Computed values

the lead bismuth sulfide PbBi2S4 (space group #166) was studied in HSE06, where its calculated lowest direct bandgap equals 1.360 eV and its hole effective mass (harmonic mean over directions) equals 0.619 m₀. Within DD-RSH-CAM, germanium tetrafluoride (space group #15) is found to have a calculated lowest direct bandgap of 13.72 eV. rhombohedral antimony telluride (space group #166) was studied in evGW0@r2SCAN, where its calculated lowest direct bandgap equals 0.357 eV. YLuCl2Br4 (space group C2) (+0.75% biaxial strain in the (001) plane) was studied in HSE06+D3, where its calculated lowest direct bandgap equals 5.477 eV, its strain energy per atom equals 0.524 meV/atom and its average in-plane stress (tensile positive) equals 0.290 GPa. Au6PNbS8 (space group #115) was studied in r²SCAN, where its calculated lowest direct bandgap equals 0.642 eV. C6H12N2PdS4 (space group #2) (under 3 GPa) was studied in r2SCAN+rVV10, where its calculated lowest direct bandgap equals 2.509 eV. Within HSE06, CdAl2SnO6 (space group P-3m1) (+2% biaxial strain in the (0001) plane) is found to have a calculated lowest direct bandgap of 0.333 eV. Within r2SCAN+D3(BJ), ScSbSe3 (space group #11) (+1.6% equibiaxial strain in (001)) is found to have a calculated lowest direct bandgap of 1.094 eV.